Calculated properties

## ZrNbVWO10 [P2], carriers: holes
HSE06 with spin-orbit coupling where it matters, at 300 K results
density-of-states mass of the holes in HSE06: 3.92 mₑ

## Ca4YAsS4 [Immm], carriers: holes
HSE06 with spin-orbit coupling where it matters, at 300 K results
density-of-states mass of the holes in HSE06: 0.80 mₑ

## Cs2TeI6 [Fm-3m]
HSE06 with spin-orbit coupling where it matters, at 300 K results
density-of-states mass of the holes in HSE06: 3.82 mₑ

## hafnium molybdate [P-3m1]
HSE06 with spin-orbit coupling where it matters, at 300 K results
density-of-states mass of the holes in HSE06: 13.10 mₑ

## Ga2GeTe [I-42d], carriers: holes
HSE06 with spin-orbit coupling where it matters, at 300 K results
density-of-states mass of the holes in HSE06: 0.28 mₑ

## Sr4As2O [I4/mmm]
HSE06 with spin-orbit coupling where it matters, at 300 K results
density-of-states mass of the holes in HSE06: 1.31 mₑ
density-of-states mass of the electrons in HSE06: 0.34 mₑ

## CsAg [Fm-3m]
HSE06 with spin-orbit coupling where it matters, at 300 K results
density-of-states mass of the holes in HSE06: 1.75 mₑ

## Ca7ZrN6 [Ibam]
HSE06 with spin-orbit coupling where it matters, at 300 K results
density-of-states mass of the holes in HSE06: 2.64 mₑ